Computed values

BeZn$_{2}$S$_{2}$Se [No. 156]
functional: PBE0@PBE
theoretical smallest direct gap: 3.615 eV

MgGeZn$_{2}$O$_{4}$ [No. 8]
functional: GGA-PBEsol
hole mass (harmonic mean over directions): 1.013 m_e

strontium titanium tin oxide Sr$_{2}$TiSnO$_{6}$ [No. 225]
functional: r2SCAN meta-GGA
theoretical smallest direct gap: 3.584 eV

calcium lanthanum scandium oxide CaLaScO$_{4}$ [No. 107]
functional: mBJ
remark: doubtful
hole mass (harmonic mean over directions): 1.512 m_e

thallium gallium sulfide TlGaS$_{2}$ [No. 187]
functional: PBE+D4
lowest optical phonon at the zone centre (negative if imaginary): 27.94 cm⁻¹

manganese vanadium oxide MnVO$_{3}$ [No. 148], under 1.5 GPa pressure
functional: HSEsol
largest spin moment on one atom: 4.014 μB

Mg2ZnO3 [Immm]
functional: PET-MAD-S 1.6 (machine-learned potential)
volume: 9.4 Å³ per atom

copper hafnium nitride CuHfN$_{2}$ [No. 156], ε = -4.5% along [0001], all other strain components zero
functional: GGA-PBE
density of states within about 0.2 eV of the Fermi level: 0.851 states/eV per atom
mean Fermi velocity: 2.560 10⁵ m/s
energy relative to the unstrained cell: 26.64 meV/atom
uniaxial stress, positive in tension: -16.07 GPa

Hf-V-Ni compound Hf$_{2}$VNi [No. 123]
functional: GGA-PBEsol
theoretical band gap: 0.00 eV

tausonite (SrTiO$_{3}$)
functional: r2SCAN0
theoretical band gap: 4.38 eV
lab value: band gap 3.2 eV (cubic perovskite)

WNbSe2Te2 [P-6m2]
functional: r2SCAN+D3(BJ)
formation energy: -0.49 eV per atom

yttrium antimonide YSb [No. 216]
functional: PET-OMat-S (machine-learned potential)
shear modulus (Hill average): 2.40 GPa
Young's modulus (Hill average): 7.04 GPa
energy relative to the rocksalt structure: 537.1 meV/atom
Poisson's ratio (Hill average): 0.468
longitudinal speed of sound in a polycrystal: 3.078 km/s
transverse speed of sound in a polycrystal: 0.760 km/s